(100) tetragonal SrFeCoSi2 surface in I-4m2, film thickness 7.9 Å by DFT (r2SCAN) => magnetic moment 0.56 μB per atom
trigonal indium monoantimonide (InSb) in P3m1, point defect As_In, 1-in-18 replacement by DFT (r2SCAN) => unit-cell edge length a 4.624 Å, lattice parameter c 7.609 Å, doped-site bond distance d_avg, averaged over the 4 nearest neighbours 2.822 Å, relative change in mean atomic volume 0.010 %
Ga2SbS4 in I4/m by LAK (remark: doubtful: the average over energy may be far from the value at the Fermi level itself, and can even change the other way) => electronic DOS in a window of about ±0.4 eV centered on the Fermi energy 0.378 states/eV per atom
Heusler TiCo2Sn in Fm-3m, point defect Mo_Ti, dopant: Mo, 25% by DFT-PBEsol => unit-cell edge length a 6.012 Å, doped-site bond distance d_avg, averaged over the 8 nearest neighbours 2.602 Å, relative change in mean atomic volume 0.426 %
Ge2HfTiO6 in R3m, neutral Ge vacancy (site 2 of 2), 40-atom cell, from the pure elements by DFT (r2SCAN) => E_form 1.56 eV
Sc5ZrRu6 in Immm by DFT-PBEsol => lowest q = 0 optical phonon frequency ν_opt (minus sign if imaginary) 119.4 cm⁻¹
orthorhombic MgZr3N in Pmmm, neutral point defect Zr_Mg, 30 atoms per supercell, pure elements as reference by DFT (r2SCAN) => E_form 0.51 eV
tetragonal Fe4Zn3 in I4/mmm by WC => electronic DOS in a window of about ±0.2 eV centered on the Fermi energy 0.825 states/eV per atom, spin polarization near the Fermi level -11.50 %, highest spin magnetic moment among all atomic sites 2.188 Bohr magnetons
Mo3Si4 in I4/mmm, neutral Mo-on-Si antisite (10-fold site), 35-atom cell, Mo-rich by hybrid DFT (HSE06) (remark: doubtful: it includes the strain energy of another functional's geometry) => E_form 1.99 eV
Cd2STe in Pmn21, (100) surface, 13.1 Å film by hybrid DFT (HSE06) => calculated minimum direct band gap 2.185 eV
(100) monoclinic PbCuF4 surface in C2/m, film thickness 11.7 Å by DFT-PBEsol => nearest-neighbor distance averaged over all atoms 1.977 Å, separation of the film's two opposite outermost atomic planes 10.41 Å, shortest interatomic distance 1.876 Å
Ta2NbIn2Se6 in R32, (10-11) surface, 10.1 Å film by hybrid DFT (HSE06) => electronic DOS in a window of about ±0.2 eV centered on the Fermi energy 0.301 states/eV per atom
(10-10) hexagonal Ca2Ag surface in P-62m, film thickness 7.1 Å by r2SCAN+SOC (remark: doubtful: it includes the strain energy of another functional's geometry) => surface energy σ 0.57 J/m2
(010) monoclinic Y5S6 surface in C2/m, film thickness 17.3 Å by r2SCAN+SOC => work function φ 2.76 eV
YSc5Rh3Pd3 in Imm2 by DFT (r2SCAN) => density 7.327 g/cc, nearest-neighbor distance averaged over all atoms 2.786 Å, unit-cell edge length a 4.635 Å, b 13.93 Å, lattice parameter c 6.611 Å, Sc–neighbour distance averaged over the 8 closest atoms 2.837 Å
monoclinic AgGaSe2O8 in C2/m, vanadium substitutional on Se, 1-in-8 replacement by DD-r2SCANH => calculated maximum gap around the Fermi energy 2.872 eV, calculated energy separation between the highest filled and lowest empty states 1.297 eV, net magnetic moment of the simulation cell (spin only) 1 Bohr magnetons, highest spin magnetic moment among all atomic sites 0.537 Bohr magnetons